When B2O3 (P212121) is calculated with HSE06+D3, the calculated Eg is 8.09 eV. As measured, B2O3 (phase not stated) has a band gap of 9.0 eV.

When Y6Bi2O7 (P-4m2) is calculated with r2SCAN+rVV10, the calculated Eg is 0.00 eV.

We ran r2SCAN+U+rVV10 on Cu2GeO3 (Pmmn) and found that its calculated Eg is 0.00 eV.

We ran HSE06 on antimony phosphide (Pnma) and found that its calculated Eg is 0.33 eV.

When Cr4Ti5GeO18 (P1) is calculated with r2SCANh, the calculated Eg is 2.75 eV.

When AgCu2Sc3Se6 (P2/m) is calculated with HSE06, the calculated Eg is 1.52 eV.

We ran PBEsol on ε-dititanium nitride and found that its calculated Eg is 0.00 eV.

We ran HSE06 on Mg2BeP2 (P63/mmc) and found that its calculated Eg is 1.60 eV.